Computed values

Compound, Space group, Theory, Result
C₁₁H₁₁N₃O₃, "P2₁, no. 4", r2SCAN+rVV10, average QTAIM atomic volume of C 9.8 Å^3; average QTAIM atomic volume of H 5.1 Å^3; average QTAIM atomic volume of O 16.6 Å^3; average QTAIM atomic volume of N 12.6 Å^3
Dy3 F1 O12 Se4, "P6₃mc, no. 186", DFT (r2SCAN), average QTAIM atomic volume of Dy 12.8 Å^3; average QTAIM atomic volume of Se 18.2 Å^3; average QTAIM atomic volume of O 14.3 Å^3; average QTAIM atomic volume of F 12.2 Å^3
Ba2SrCaAu, P4/mmm, DFT (r2SCAN), average QTAIM atomic volume of Ba 41.5 Å^3; average QTAIM atomic volume of Sr 34.6 Å^3; average QTAIM atomic volume of Ca 87.5 Å^3; average QTAIM atomic volume of Au 51.4 Å^3
Ir1 Nb1 O6 Sr2, "C2/m, no. 12", DFT (r2SCAN), average QTAIM atomic volume of Sr 15.8 Å^3; average QTAIM atomic volume of Ir 12.7 Å^3; average QTAIM atomic volume of Nb 8.8 Å^3; average QTAIM atomic volume of O 12.2 Å^3
DyCu4Al8, I4/mmm, DFT (r2SCAN), average QTAIM atomic volume of Dy 16.9 Å^3; average QTAIM atomic volume of Cu 18.4 Å^3; average QTAIM atomic volume of Al 12.9 Å^3
BaAu2SiSeS3, P1, r2SCAN+rVV10, average QTAIM atomic volume of Ba 27.9 Å^3; average QTAIM atomic volume of Au 26.0 Å^3; average QTAIM atomic volume of Si 6.5 Å^3; average QTAIM atomic volume of Se 30.0 Å^3; average QTAIM atomic volume of S 27.2 Å^3
Ba8AgAu2N, Cmmm, DFT (r2SCAN), average QTAIM atomic volume of Ba 43.8 Å^3; average QTAIM atomic volume of Ag 58.9 Å^3; average QTAIM atomic volume of Au 51.5 Å^3; average QTAIM atomic volume of N 22.4 Å^3
NbWCr4, F-43m, DFT (r2SCAN), average QTAIM atomic volume of Nb 13.8 Å^3; average QTAIM atomic volume of W 18.4 Å^3; average QTAIM atomic volume of Cr 11.9 Å^3
Mn1 Se4 Sn1 Tl2, "I4̄2m, no. 121", r2SCAN+rVV10, average QTAIM atomic volume of Tl 27.5 Å^3; average QTAIM atomic volume of Mn 14.9 Å^3; average QTAIM atomic volume of Sn 19.8 Å^3; average QTAIM atomic volume of Se 32.0 Å^3
Fe2Co8Rh, C2/m, DFT (r2SCAN), average QTAIM atomic volume of Fe 11.1 Å^3; average QTAIM atomic volume of Co 11.1 Å^3; average QTAIM atomic volume of Rh 14.5 Å^3
Cm₄Se₇S, "P1, no. 1", DFT (r2SCAN), mean Bader volume per curium atom 19.5 Å^3; average QTAIM atomic volume of Se 26.1 Å^3; average QTAIM atomic volume of S 26.9 Å^3
MnAlGe, Cm, DFT (r2SCAN), average QTAIM atomic volume of Mn 14.2 Å^3; average QTAIM atomic volume of Al 9.5 Å^3; average QTAIM atomic volume of Ge 19.0 Å^3
Fe1 La1 O6 Sr1 Ti1, "F4̄3m, no. 216", r2SCAN+U, average QTAIM atomic volume of Sr 15.5 Å^3; average QTAIM atomic volume of La 18.1 Å^3; average QTAIM atomic volume of Fe 7.0 Å^3; average QTAIM atomic volume of Ti 6.4 Å^3; average QTAIM atomic volume of O 12.2 Å^3
Al1 Mn1 Pt1 Ru1, "F4̄3m, no. 216", DFT (r2SCAN), average QTAIM atomic volume of Mn 9.7 Å^3; average QTAIM atomic volume of Ru 18.7 Å^3; average QTAIM atomic volume of Pt 22.0 Å^3; average QTAIM atomic volume of Al 5.2 Å^3
AgAu2GeTe4, I-42m, r2SCAN+rVV10, average QTAIM atomic volume of Ag 24.7 Å^3; average QTAIM atomic volume of Au 28.6 Å^3; average QTAIM atomic volume of Ge 21.7 Å^3; average QTAIM atomic volume of Te 34.1 Å^3
B14 Mg1 Y1, "Imma, no. 74", DFT (r2SCAN), average QTAIM atomic volume of Y 13.8 Å^3; average QTAIM atomic volume of Mg 4.4 Å^3; average QTAIM atomic volume of B 8.0 Å^3
Ag1 F6 Pb1, "P1̄, no. 2", DFT (r2SCAN), average QTAIM atomic volume of Ag 15.2 Å^3; average QTAIM atomic volume of Pb 13.2 Å^3; average QTAIM atomic volume of F 15.6 Å^3
ordered Pt₂Ge₀.₅Si₀.₅, "P4/mmm, no. 123", DFT (r2SCAN), average QTAIM atomic volume of Pt 19.3 Å^3; average QTAIM atomic volume of Ge 11.4 Å^3; average QTAIM atomic volume of Si 7.5 Å^3
C9H12O3S, P21, r2SCAN+rVV10, average QTAIM atomic volume of C 9.2 Å^3; average QTAIM atomic volume of H 6.1 Å^3; average QTAIM atomic volume of O 15.3 Å^3; average QTAIM atomic volume of S 25.3 Å^3
Y2Rh3Si, R-3m, DFT (r2SCAN), average QTAIM atomic volume of Y 14.4 Å^3; average QTAIM atomic volume of Rh 20.0 Å^3; average QTAIM atomic volume of Si 14.5 Å^3
Au1 Co1 Pa1, "Cmcm, no. 63", DFT (r2SCAN), average QTAIM atomic volume of Pa 19.7 Å^3; average QTAIM atomic volume of Co 13.8 Å^3; average QTAIM atomic volume of Au 20.9 Å^3
Cl6 In2 La1 Rb1, "R3, no. 146", r2SCAN+rVV10, average QTAIM atomic volume of Rb 28.2 Å^3; average QTAIM atomic volume of La 21.6 Å^3; average QTAIM atomic volume of In 33.8 Å^3; average QTAIM atomic volume of Cl 34.6 Å^3
Ba3 In1 O9 Zr2, "P3̄m1, no. 164", DFT (r2SCAN), average QTAIM atomic volume of Ba 22.9 Å^3; average QTAIM atomic volume of In 11.0 Å^3; average QTAIM atomic volume of Zr 9.8 Å^3; average QTAIM atomic volume of O 14.1 Å^3
Pt1 Ru1 Y2, "P4/mmm, no. 123", DFT (r2SCAN), average QTAIM atomic volume of Y 14.3 Å^3; average QTAIM atomic volume of Ru 25.2 Å^3; average QTAIM atomic volume of Pt 27.3 Å^3